At the PBE level, PbGeSiN4 [Pm] (lattice fixed to that of SnGeSiN4) (remark: doubtful) shows a directional harmonic mean hole mass ⟨1/mh*⟩⁻¹ of 1.360 m₀.